According to HSE, the (010) surface of MnFe3Co (space group Cmmm) (9.9 Å film) has a magnetic moment per atom of 2.76 μB per atom.